With PBEsol, we obtain for the (100) surface of Ge₂Ni₂Sc in I4/mmm (7.7 Å thick) a work function of 4.42 eV.

With r2SCAN, we obtain for the (110) surface of Al₃Ir₂Mn in P4/mmm (8.3 Å thick) a work function of 4.84 eV.

With r2SCAN, we obtain for the (112̄0) surface of AuNi₂PtSc₄ in R3̄m (9.1 Å thick) a work function of 3.48 eV.

With r2SCAN, we obtain for the (11-20) surface of Pt2PdGe4 in R-3m (6.0 Å film) a work function of 4.72 eV.

With PBEsol, we obtain for the (100) surface of NiSiV in Pnma (14.8 Å thick) a work function of 4.86 eV.

With HSE06, we obtain for the (100) surface of C₂Ge₃Si₃Sn₂ in I4̄m2 (3.7 Å thick) (remark: doubtful: the cells may differ in a second way, such as a distortion that only some of them made, so their differences needn't come from the stated change) a work function of 4.52 eV.

With LDA, we obtain for the (110) surface of CsCl-type BeCu (15.1 Å thick) a work function of 5.33 eV.

Calculations on a (010) film of InNb₂Ti₂ (thickness ≈ 11 Å, indices referred to the ordered cell, Sn substituted for the outermost In) with r2SCAN (remark: doubtful: the cell isn't fully relaxed) yield a work function of 4.17 eV.

Calculations on the (100) surface of Al₂AuCaPt in P4/nmm (6.4 Å thick) with r2SCAN (remark: doubtful) yield a work function of 3.97 eV.

Calculations on As substituting for S in a sheet of TaS2 (1 in 24) with r2SCAN yield a work function of 5.23 eV.

With PBEsol, we obtain for the (001) surface of Au₅InPd₆ in Immm (12.5 Å thick) a work function of 5.29 eV.

Calculations on the (10-11) surface of MgAg3In3 in R-3 (12.7 Å film) with PBEsol yield a work function of 4.15 eV.